Li2NbO8V3 (space group R-3m); DFT-PBE; formation energy: -2.4 eV per atom
B2NAs (space group P-6m2); MS2 (remark: doubtful: it includes the strain energy of another functional's geometry); formation energy: 0.7 eV per atom
Cd5HgS5Se (space group P3m1); DFT-PBEsol; formation energy: -0.5 eV per atom
Si6TiWZr (space group P2); rev-vdW-DF2 (remark: doubtful: it includes the strain energy of another functional's geometry); formation energy: -0.4 eV per atom
Hf3O8Sn (space group Pmm2); DFT-r2SCAN (remark: doubtful: it includes the strain energy of another functional's geometry); formation energy: -3.2 eV per atom
Ga8Mn4Y (space group I4/mmm); DFT-PBE; formation energy: -0.3 eV per atom
Cd2SnS2Se (space group Imm2); DFT-PBEsol; formation energy: -0.5 eV per atom
Nb2O9Pb3Sn (space group P4/mmm); vdW-DF2 (remark: doubtful: it includes the strain energy of another functional's geometry); formation energy: -1.9 eV per atom
YSc2InN4 (space group P4mm); DFT-PBE; formation energy: -1.3 eV per atom
PbSeTeZn (space group P3m1); PET-MAD-S 1.6 (machine-learned potential); formation energy: -0.5 eV per atom
Ge3SSe2 (space group I4/mmm); PET-OMat-S (machine-learned potential); formation energy: -0.2 eV per atom
C8Si7Zr (space group P3m1); DFT (LDA); formation energy: -0.2 eV per atom
InAlPAs (space group R3m); revPBE+D3; formation energy: -0.4 eV per atom
NbO4Ti (space group Cmmm); rSCAN (remark: doubtful: it includes the strain energy of another functional's geometry); formation energy: -3.0 eV per atom
NbO2SeSr (space group P4/mmm); DFT (LDA); formation energy: -2.4 eV per atom
GeNi4Si (space group R-3m); MACE-MPA-0 (machine-learned potential); formation energy: -0.3 eV per atom